Sr2Ni2SiGe [Pmm2]
functional: PET-OMat-S (machine-learned potential)
K$_0$: 62 GPa

GaAlN$_2$ (010) surface [Cm, No. 8], 6.3 Å film
functional: r²SCAN
remark: doubtful: it includes the strain energy of another functional's geometry
specific surface energy: 2.16 J/m^2

orthorhombic PtSi (010) surface, 5.4 Å film
functional: PBEsol
E$_{vac}$ − E$_F$: 4.88 eV
observed: PtSi (Pnma): work function 4.97 eV

SnGeSiN4 [Pm], neutral Sn vacancy (site 1 of 2), 28-atom cell, from the pure elements
functional: PBE+D3
remark: doubtful: it includes the strain energy of another functional's geometry
E$_{form}$: 7.78 eV

HfMoN2 [P-6m2]
functional: revTPSS
D(E) averaged from about 0.4 eV below to about 0.4 eV above E$_F$: 0.286 states/eV per atom

Ta$_2$WRu [P4/mmm, No. 123]
functional: PBEsol
unit-cell edge length a: 3.174 Å
c-axis lattice parameter: 6.356 Å
ρ: 16.78 g/cc
mean nearest-neighbour distance: 2.748 Å
minimum nearest-neighbour distance: 2.747 Å

Sc$_3$AlN$_4$ [C2/m, No. 12], neutral V$_\text{Al}$, 32-atom cell, from the pure elements
functional: PBE
E$_{form}$: 7.30 eV

3C-SiC (110) surface [F$\bar{4}$3m, No. 216], 4.6 Å film, hydrogen-capped
functional: PBE
conduction band minimum below the vacuum level: 2.52 eV